Calculated properties

Formula; Symmetry; Theory; Reflectance at a wavelength of 450 nm [%]; Reflectance at a wavelength of 550 nm [%]; Reflectance at a wavelength of 633 nm [%]; Reflectance at a wavelength of 650 nm [%]
SrPdAg₄; No. 187; r²SCAN; 44; 58; 75; 76
Y₂PtGe₃; No. 69; r²SCAN; 48; 51; 52; 51